NbReMo2S8 in P-6m2 / rVV10 / ΔHf: -0.85 eV atom⁻¹